First-principles data

Within LDA, Sr substituting for Ba in BaLaTe2 (R3m, #160) (substituted fraction x = 1/7) is found to have a near-Fermi-level density of states (DOS, window half-width ≈ 0.4 eV) of 0.537 states/eV per atom.
Within HISS, the (110) surface plane of Hf5Rh4Cu (P4/mmm, #123) (6.9 Å thick layer) is found to have a near-Fermi-level density of states (DOS, window half-width ≈ 0.2 eV) of 0.411 states/eV per atom.
BeCd2Hg2S5 (P1) was studied in HSE, where its formation energy from the elements equals -0.6 eV/atom.
Neutral interstitial O in Hf6NbC7 (R-3m, #166) (42-site supercell) was studied in HSE, where its near-Fermi-level density of states (DOS, window half-width ≈ 0.4 eV) equals 0.144 states/eV per atom.